DFT results

When a neutral missing Se atom (VSe) in PtSeTe (space group P3m1) (27-atom supercell, referenced to the pure elements) is calculated with MACE-MPA-0 (machine-learned potential), the formation energy is 1.51 eV.
When NbTaLiNaO₆ (space group R3) is calculated with GGA-PBEsol, the electron effective mass is 1.08 electron masses.